Calculated properties

| Crystal | Symmetry | System | Method | Remark | Result |
|---|---|---|---|---|---|
| α-cristobalite SiO₂(101) with a surface NH₂ density of 4.9 nm⁻² | - | etch step (*O)2Si(OH)2 + H2O(g) + H2O(g) → (*O)Si(OH)3 + *OH + H2O(g) (H2O breaking the Si-O back bond, with a second H2O as the proton's relay; once the site has reacted with 1 H2O), A_cell = 1.63 nm² | r2SCAN+rVV10 | the surface is metastable, as it has a lower form | Si-O distance at the transition state (a bond that the reaction forms) 1.72 Å; transition-state O-H distance, shorter of the two bonds made 1.02 angstrom; O···H distance in the TS, longer of the two bonds that form 1.35 angstrom; O···H distance in the TS, shorter of the two bonds that break 1.13 angstrom; O···H distance in the TS, longer of the two bonds that break 1.53 angstrom; scissile Si–O bond length in the transition structure 1.88 angstrom |
| amorphous In-Ga oxide (In:Ga = 1:5) | - | Ga atom (bonded to 4 O at 1.81 to 1.84 Å), defect-free, quenched sample 5 | r²SCAN | such values missed their lab check; a learned potential made the glass | gallium-71 quadrupolar coupling C_Q 10.6 MHz; ηQ 0.29 |
| CoSi2 | Fm-3m | B migration by the interstitial mechanism, at rest B takes a site of Co and pushes that atom out, under 1 bar each of B2H6 and H2, as if the solution stayed dilute and no compound formed | RPBE + harmonic transition-state theory on rescaled r2SCAN geometries and vibrations | not checked against measurements; the lowest interstitial has a host atom off its site, which may take a high barrier to reach; in the undisturbed crystal it would dissolve less, bind to vacancies much more strongly and perhaps move faster; reaching this path from the most stable site may cost more; beyond the dilute limit, so only a formal value | log₁₀[Φ/(atoms m⁻¹ s⁻¹)] at 400 °C 7.0; log₁₀[Φ/(atoms m⁻¹ s⁻¹)] at 800 °C 15.1 |
| GeSe₂ in the amorphous state | - | reaction Ge-Se + H2O → Ge-OH + H-Se of one molecule with one Ge-Se bond, 3-bond average, typical sites | rev-vdW-DF2 on r2SCAN+rVV10 geometries | barely checked against measurements; a learned potential made the glass; probably about 0.2 eV too low, to judge by coupled cluster on molecules; at some sites a higher saddle may lie on the way | energy of the activated complex relative to the free gas and the bare glass 0.92 eV; ΔE‡ relative to the molecule's lowest minimum beside the bond 1.30 eV |
| 4H-SiC | P63mc | N on C's site next to O on C's site, on the hexagonal site of C and the hexagonal site of C, net spin 1 μB at charge +2 and 0 μB at charge +1, in a metastable form at charge +1 | r²SCAN | the pair isn't bound at some charges; from an extrapolated curve; such barriers missed their lab check, and real ones can be far lower | classical h⁺ capture barrier (CCD curve crossing, q_initial = +1) 0.02 eV |
| a shorted capacitor of wurtzite Zn0.67Mg0.33O (0001) between Hf-ended HfN(111) electrodes | - | 8 cation planes thick, ordered alloy with zigzag chains of the rarer cation, rock-salt HfN strained to fit the film, single domain, planes counted from the interface that the polarization points away from | r2SCAN+rVV10 | not checked against measurements; an interface reacted | average cation charge from Bader analysis in cation layer 7 0.94 e; average cation charge from Bader analysis in cation layer 8 0.51 e |
| bare monoclinic HfO2(-111) | - | surface O atom (bonded to 3 Hf, and to Sn of the adsorbate; 0.4 Å below the adsorbate-free surface's top heavy atom) beside intact adsorbed Sn(NMe2)4, coverage 0.76 per nm² | HSE06 ΔSCF on r2SCAN+rVV10 geometries | its lab check passed, but had no case like this | EB(O 1s) (adsorbate-free surface E_vac = 0, calibrated to one experimental line) 535.20 eV; O 1s core-level shift with respect to the substrate line -0.29 eV |
| thermal ALD of MoSi2 on Si-terminated hexagonal MoSi2(10-11) from Mo((CH3)3CN)2(N(CH3)2)2, then SiH3N(CH3)2 | - | doses: 10 Pa for 2 s then 100 Pa for 10 s, with 5 s purges | a mean-field microkinetic model on optB88-vdW//rev-vdW-DF2 (worse than guessing on published processes) | this model missed its lab check; growth from the precursor alone may be false; the model has no sink for the precursor's carbon, so any that stays limits growth; saturation is unsure, as dense layers rebuild the surface; self-limited growth, off the film's composition, with solid C favoured | net areal density of Mo atoms added per cycle at 400 °C 2.6 atoms/nm²; net areal density of Si atoms added per cycle at 400 °C 0.023 atoms/nm² |
| the gas-phase ligand exchange Rh(C2H5)Cl2 + Zn(C2H5)2 → Rh(C2H5)2Cl + Zn(C2H5)Cl | - | - | collision theory for hard spheres 5 Å across | not checked against measurements; no saddle was found, and the real rate may be far lower | upper limit to log₁₀ k at 100 °C (high-pressure limit, k in cm³ molecule⁻¹ s⁻¹) -9.6; upper limit to log₁₀ k at 200 °C (high-pressure limit, k in cm³ molecule⁻¹ s⁻¹) -9.5; upper limit to log₁₀ k at 300 °C (high-pressure limit, k in cm³ molecule⁻¹ s⁻¹) -9.5; upper limit to log₁₀ k at 400 °C (high-pressure limit, k in cm³ molecule⁻¹ s⁻¹) -9.5 |
| (0001) surface of β-Si₃N₄ covered with NH₂ (6.0 nm⁻²) and NH (6.0 nm⁻²) | - | reaction Ga-N-H* + TaCl5 → Ga-N-TaCl4* + HCl (next cycle's ligand exchange; following N-H* + GaMe3 → N-GaMe2* + CH4 and then N-GaMe2* + NH3 → N-GaMe(NH2)* + CH4 and then N-GaMe(NH2)* + NH3 → N-Ga(NH2)2* + CH4; the grafted Ga is bonded to one N and one NH2 of the surface), A_cell = 1.50 nm² | rev-vdW-DF2//r2SCAN+rVV10 | not checked against measurements | initial-state adsorption energy ΔE_ads (negative if energetically favourable) -1.94 eV; reaction energy from separated reactants to separated products -1.06 eV; reaction energy ΔE at the best site sampled, with reactants and products at infinite separation -1.27 eV; energy change on going from infinitely separated reactants to surface-bound products, before any desorb -1.51 eV; E_des of the gas-phase product 0.45 eV |
| Ga-Zn-O in the amorphous phase (Ga:Zn at. ratio 1:5) | - | Zn atom (bonded to 4 O; 2.99 Å from the defect) at an O vacancy (charge +2; the missing O was bonded to 1 Ga and 2 Zn; nearest metals Zn at 2.0 Å, Zn at 2.7 Å, Ga at 2.7 Å, Zn at 2.8 Å and Zn at 3.0 Å) | HSE06 on r2SCAN geometries | such values missed their lab check; a learned potential made the glass; includes a lasting rearrangement of the glass; the sign means little, as η is near 1 | zinc-67 quadrupolar coupling C_Q -11.4 MHz |
| wurtzite AlN with As on 2.08% of the anion sites | - | stress-free, Al48N47As cell, single domain | LDA | not checked against measurements | piezoelectric constant e33 1.66 C m⁻²; piezoelectric constant e31 -0.65 C m⁻²; piezoelectric constant e15 -0.36 C m⁻²; piezoelectric stress constant e31,f of a clamped thin film -1.15 C m⁻² |
| amorphous In-Ga-Zn-O (In:Ga:Zn = 3:2:1) | - | Ga atom (bonded to 4 O at 1.82 to 1.88 Å), sample 7, generated by quenching, no defect introduced | HSE06 on r2SCAN geometries | such values missed their lab check; a learned potential made the glass | gallium-71 quadrupolar coupling C_Q -22.0 MHz |
| Ga-Zn-O in the amorphous phase (Ga:Zn at. ratio 1:2) | - | Ga atom (bonded to 4 O; 3.24 Å from the defect) at interstitial H (charge -1; as H on metal; nearest metals Zn at 1.6 Å, Zn at 2.0 Å, Zn at 2.4 Å, Ga at 2.5 Å and Ga at 2.9 Å) | LAK on r2SCAN geometries | such values missed their lab check; a learned potential made the glass; usually not the lowest form at this charge; includes a lasting rearrangement of the glass; the sign means little, as η is near 1 | gallium-71 quadrupolar coupling C_Q 13.0 MHz |
| vapor-phase ligand metathesis of SiH₂F₂ with AlH₃ giving SiH₃F and AlH₂F | - | - | ωB97X-D3(BJ) | - | Si-H bond length in the first product (bond formed by the reaction) 1.48 angstrom; Mayer bond order of the first product's new silicon–hydrogen bond 0.95; Hirshfeld stockholder charge on the first product's silicon atom 0.43 e; Al-F distance (new bond, second product) 1.66 angstrom; Al-F Mayer BO (bond formed, product 2) 1.08; Hirshfeld charge of the aluminum atom in the second product 0.61 e |
| amorphous Si₄₂C₁₀O₆₄ cell representing H-free SiOC with 9 at.% C | - | reaction Si-O + H2S → Si-SH + H-O of one molecule with one Si-O bond, for one 1.68 Å Si–O bond selected for low transition-state energy, attacked Si coordinated by 3 O and 1 C, leaving O by 2 Si, Si–O–Si angle 125° | transition-state theory on r2SCAN+rVV10 | not checked against measurements; the glass is a bond-switching model; no tunnelling or back reaction | log10 of the attempt frequency in s⁻¹ at 25 °C, including the zero-point energy factor 12.1; log₁₀ k (k in s⁻¹, from the reactant complex, 400 °C) 4.4; lg r at 400 °C (reaction frequency r per bond in s⁻¹, gas uptake equilibrated at 1 bar) 1.6; log10 of the attempt frequency in s⁻¹ at 400 °C, including the zero-point energy factor 11.5; log₁₀ k (k in s⁻¹, from the reactant complex, 900 °C) 7.2; lg r at 900 °C (reaction frequency r per bond in s⁻¹, gas uptake equilibrated at 1 bar) 3.3 |